Simulation summary

Task: estimate the r²SCAN result for tetragonal NiRhV$_2$ [I4/mmm].
Answer: average net Bader charge per V atom 0.91 e, average net Bader charge per Ni atom -0.63 e and average net Bader charge per Rh atom -1.20 e

Q: What does r2SCAN+U give for monoclinic Rb2Cr3MoF12 [#12]?
A: The number of electrons in occupied 4p states per Rb atom is 6.0, the centroid of the occupied Rb 4p PDOS (E$_F$ = 0) is -12.66 eV, the number of electrons in occupied 3d states per Cr atom is 4.1, the centroid of the occupied Cr 3d PDOS (E$_F$ = 0) is -3.70 eV, the number of electrons in occupied 4d states per Mo atom is 3.8 and the centroid of the occupied Mo 4d PDOS (E$_F$ = 0) is -5.13 eV.

Task: estimate the HSE result for Na3TcN3 [P21/c].
Answer: theoretical lowest direct bandgap 2.53 eV and theoretical electronic band gap E$_g$ with SOC included 2.35 eV

Q: What does r2SCAN+U give for trigonal Cr$_3$O$_8$Tl [P-3]?
A: The magnetic moment per atom is 0.25 μB/atom.

Q: What does r²SCAN give for monoclinic La$_2$OS$_2$ [P2$_1$/c]?
A: The nearest-neighbour La–O distance is 2.38 Å and the nearest-neighbour La–S distance is 2.92 Å.

Q: What does r²SCAN give for TlH2PO4 [P-1]?
A: The average net Bader charge per Tl atom is 0.85 e, the average net Bader charge per H atom is 0.67 e, the average net Bader charge per P atom is 3.87 e and the average net Bader charge per O atom is -1.51 e.

Q: What does r2SCAN+rVV10 give for monoclinic Mn$_2$Se$_6$Tl$_3$U [C2/m]?
A: The average net Bader charge per Tl atom is 0.54 e, the average net Bader charge per Mn atom is 1.18 e, the average net Bader charge per U atom is 1.98 e and the average net Bader charge per Se atom is -1.00 e.

Q: What does r²SCAN give for monoclinic Pd4Cu5B [#12]?
A: The cell volume per atom is 12.7 Å3/atom.

Q: What does r²SCAN give for hexagonal B$_2$GaInNb$_4$ [P-6m2]?
A: The formation enthalpy is -0.50 eV atom⁻¹.

Task: estimate the r2SCAN+U result for triclinic CrCuMn$_2$O$_6$ [P1].
Answer: elastic constant C$_{11}$ 334 GPa, elastic constant C$_{12}$ 155 GPa, elastic constant C$_{13}$ 136 GPa, elastic constant C$_{22}$ 308 GPa, elastic constant C$_{23}$ 129 GPa and elastic constant C$_{33}$ 302 GPa

Task: estimate the r²SCAN result for cubic InIrRhTi [F-43m].
Answer: CIELAB lightness L* 74, CIELAB a* 7, CIELAB b* -4 and chroma in the CIE L*a*b* colour space 8

Task: estimate the r²SCAN result for hexagonal Ga$_3$Hf$_5$ [P6$_3$/mcm].
Answer: magnetic moment per atom 0.10 μB/atom

Task: estimate the HSE result for orthorhombic BiClMnS$_2$ [Pnma].
Answer: theoretical E$_g$ 2.72 eV

Q: What does r²SCAN give for orthorhombic Ga$_3$Pd$_5$Sr$_2$ [Ibam]?
A: The reflectance at 450 nm is 48 %, the reflectance at 550 nm is 60 %, the reflectance at 633 nm is 66 % and the reflectance at 650 nm is 66 %.

Q: What does r²SCAN give for monoclinic C$_4$RuSr$_3$ [C2/m]?
A: The Re ε$_r$ at 633 nm wavelength is 6.5 and the imaginary part of the relative permittivity at 633 nm is 14.

Task: estimate the r2SCAN shifted to the HSE06 gap result for rhombohedral H$_6$LiMg$_2$Re [R-3m].
Answer: long-wavelength index of refraction 2.26, high-frequency dielectric constant ε$_∞$ 5.09, refractive index at 589 nm 2.38, long-wavelength refractive-index anisotropy 0.178, Δn at 589 nm 0.231 and Abbe value 12